DFT results

α-quartz GeO2, defect pair of a P atom occupying a Ge lattice site and an Al atom occupying a Ge lattice site (P(Ge)–Al(Ge)), charge +1, spin 1/2, about C1 symmetry, nucleus: Ge with 4 O at 1.72 to 1.75 Å, 3.48 Å from the atom with the most spin by HSE06 hybrid DFT (remark: HSE06, which gave the structure, may spread the hole too far; the isotropic part lacks core polarization) → isotropic ⁷³Ge hyperfine coupling a 1.29 MHz, axial ⁷³Ge hyperfine coupling b (A∥ = a + 2b) -0.06 MHz